Calculated properties

With PBEsol, we obtain for InAlAsP (P2221) an energy of formation of -0.34 eV/atom.

With r²SCAN+SOC, we obtain for TiNbSnC (P6_3mc) an energy of formation of -0.68 eV/atom.

With mBEEF, we obtain for Y2NiP (Amm2) an energy of formation of -1.05 eV/atom.

Calculations on Cs2Ca2Br5Cl (Amm2) with optB88-vdW (remark: doubtful: it includes the strain energy of another functional's geometry) yield an energy of formation of -2.40 eV/atom.

Calculations on MgZr2Al (P4/mmm) with SevenNet-l3i5 (machine-learned potential) yield an energy of formation of -0.22 eV/atom.

Calculations on WAg2Cu (P4/mmm) with mBEEF yield an energy of formation of 0.46 eV/atom.

Calculations on Al7PSb6 (I-4m2) with PET-OMAD-S (machine-learned potential) yield an energy of formation of -0.15 eV/atom.

With PBEsol, we obtain for VWCN (P3m1) an energy of formation of -0.69 eV/atom.

With HSE06, we obtain for SbGeSi6 (R3) (remark: doubtful: it includes the strain energy of another functional's geometry) an energy of formation of 0.26 eV/atom.

Calculations on YCuTe2O8 (P-1) with r2SCAN yield an energy of formation of -1.52 eV/atom.

Calculations on LiNi4Sb (F-43m) with OFR2 (remark: doubtful: it includes the strain energy of another functional's geometry) yield an energy of formation of -0.08 eV/atom.

Calculations on MgHfN2 (P3m1) with r²SCAN+rVV10 yield an energy of formation of -1.62 eV/atom.